Computed values

lithium indium oxide (P-6m2, hexagonal); GGA-PBE; volume: 12.7 Å³ per atom